Calculated properties

| crystal | symmetry | method | HSE06-calculated scattering efficiency S of the strongest Raman band above 50 cm⁻¹ [10⁻⁹ per cm and steradian] | HSE06 differential Raman cross section per unit volume summed over all non-LO lines above 50 cm⁻¹ [10⁻⁹ per cm and steradian] | strongest-peak-to-total Raman area ratio A_peak/A_total (HSE06) [%] | highest Γ-point phonon frequency without LO–TO splitting (HSE06) [cm⁻¹] |
|---|---|---|---|---|---|---|
| ZnMg2SeS2 | Cmc21 | DFT-HSE06 | 13.8 | 77.5 | 18 | 342 |
| CaZrN2 (calcium zirconium nitride) | R-3m | DFT-HSE06 | 501.9 | 844.8 | 59 | 625 |
| thortveitite (Sc2Si2O7) | C2/m | DFT-HSE06 | 22.8 | 132.9 | 17 | 1163 |